DFT results

[optB88-vdW//rev-vdW-DF2] bond-breaking step HCHO* → HCO* + hydrogen adatom on rhodium (111) with a preadsorbed PF₃ density of 3.0 nm⁻², 1.01 nm² of surface per periodic cell (remark: not checked against measurements): energy change of the surface reaction, each species adsorbed on its own = -0.40 eV